We ran r2SCAN on W on an Al site at the Al-terminated θ-CuAl2(001)/Ta-terminated WC-type TaN(0001) coincidence interface (most stable site, solute coverage 1 atom per 1.08 nm², 3:15 coincidence cell, 15° rotation, TaN strained 0.1% and -3.7%) (remark: an idealized interface, with no sites tried inside the TaN) and found that its d_min(W-Al) at the W solute is 2.73 Å, its d_min(W-Cu) at the W solute is 2.99 Å, its d_min(W-Ta) at the W solute is 3.00 Å and its atomic volume of the W solute (Voronoi) is 16.6 Å3.